Task: estimate the rigid-ion Morse (force field) result for MgZn3O4 (space group P3m1) (-1% biaxial strain in the (10-10) plane).
Answer: energy relative to the unstrained cell 1.044 meV/atom and mean in-plane stress, positive in tension -1.413 GPa

Task: estimate the PBE result for TiVSi2 (space group Pmm2).
Answer: density of states within about 0.4 eV of the Fermi level 0.705 states/eV per atom

Task: estimate the r2SCAN result for TiZrPbCaO6 (space group Pmm2) (remark: doubtful: it includes the strain energy of another functional's geometry).
Answer: formation energy -3.06 eV/atom

Task: estimate the BLYP result for PbRb2Cl6 (space group Fm-3m).
Answer: shear modulus (Hill average) 3.35 GPa, Young's modulus (Hill average) 8.82 GPa, elastic constant C11 11.85 GPa, elastic constant C12 6.25 GPa and elastic constant C44 3.77 GPa

Q: What does PET-OMat-S (machine-learned potential) give for ordered In0.75Al0.25As (space group Pmm2)?
A: The volume is 27.9 Å³/atom.

Task: estimate the RPBE+D4 result for luzonite Ga0.75Al0.25As (space group P-43m) (+1.2% biaxial strain in the (001) plane).
Answer: electron effective mass 0.06 m_e

Task: estimate the PBE result for V2W (space group Fd-3m) (on the lattice of TaV2).
Answer: density of states within about 0.2 eV of the Fermi level 0.574 states/eV per atom, shear modulus (Hill average) 83.36 GPa, Young's modulus (Hill average) 217.0 GPa, elastic constant C11 300.3 GPa, elastic constant C12 123.3 GPa and elastic constant C44 80.12 GPa

Q: What does LDA give for anatase TiO2?
A: The theoretical band gap is 2.07 eV.
As measured, it has a band gap of 3.2 eV (anatase, bulk value).